Simulation summary

With LDA, we obtain for Sc4AsTe4 in C2/m, monoclinic a density of electronic states g(E) within roughly 0.4 eV on either side of the Fermi level of 0.362 states/eV per atom.
With MACE-MPA-0 (machine-learned potential), we obtain for Mg8Ag6Sn in R-3, rhombohedral (remark: without LO-TO splitting) a highest phonon wavenumber at q = 0 (without LO–TO splitting) of 244 1/cm.
With r2SCAN+rVV10, we obtain for Ni_Si in CrMnIrSi in F-43m, cubic (sublattice concentration 1/8) a substitution energy of 0.32 eV.
Calculations on shandite-type Pd3Tl2S2 with optB88-vdW yield a density of electronic states g(E) within roughly 0.4 eV on either side of the Fermi level of 0.542 states/eV per atom.
With HSEsol, we obtain for SrAgCrTe3 in P21/m, monoclinic a magnetic moment of 0.50 μ_B/atom.
Calculations on V_K^0 in RbKAuSb in P21/m, monoclinic (32 atoms/cell) with r2SCAN+D4 yield a total spin magnetic moment of the cell of 1 Bohr magnetons.
Calculations on N_S (site 1 of 5) in Cd2Zn5S5Te2 in R3m, rhombohedral (sublattice concentration 1/15) with r2SCAN (remark: doubtful: the moment doesn't fit the electron count, so bands are partly filled on this k-mesh) yield a total spin magnetic moment of the cell of 0.539 Bohr magnetons and a maximum local spin moment of 0.053 Bohr magnetons.
With PBEsol+DMFT, we obtain for Li2NbF6 in P-31m, trigonal a largest screened d-shell local moment in the paramagnetic phase of 0.938 Bohr magnetons and an instantaneous d-shell moment (maximum over sites) of 1.327 Bohr magnetons.
Calculations on Cu4Al3 in R3m, rhombohedral with EAM (force field) yield a modulus of rigidity (Hill average) of 56.70 GPa, an E_Hill of 151.2 GPa, a C11 of 241.2 GPa, a C12 of 106.6 GPa, a C13 of 91.05 GPa and a C33 of 301.3 GPa.
With PBEsol, we obtain for V_Pd^0 (site 2 of 2) in Sc5RuPd4 in P4/mmm, tetragonal (vs. pure elements, 40 atoms/cell) a formation enthalpy of 2.34 eV.
With r2SCAN, we obtain for C_Si^0 (site 3 of 4) in ZrMoSi4C6 in Pmm2, orthorhombic (48 atoms/cell) a mean outward displacement of first-shell atoms from the defect site of -0.230 Å and a maximum host-atom displacement Δr_max of 0.295 Å.
With PBEsol, we obtain for the (10-10) face of NiGaF6 in R-3, rhombohedral (4.2-Å-thick slab) a conduction band minimum below the vacuum level of 8.57 eV.
Calculations on Zn_Cu in Hf2CuAs4 in P-4m2, tetragonal (sublattice concentration 1/4) with SOGGA yield a density of electronic states g(E) within roughly 0.4 eV on either side of the Fermi level of 0.237 states/eV per atom.
With PET-MAD-S 1.6 (machine-learned potential), we obtain for Li3BrI2 in Imm2 a B0 of 17 GPa.
Calculations on Cs_Rb (site 3 of 3) in Rb3KZn2Sn2 in Pm, monoclinic (sublattice concentration 1/12) with PET-OMat-S+D3(BJ) (machine-learned potential) yield a substitution energy of -0.01 eV.
Calculations on a thin film exposing the (110) face of Au2Al (≈8-Å-thick layer) with r2SCAN (remark: doubtful) yield a vacuum work function of 4.70 eV.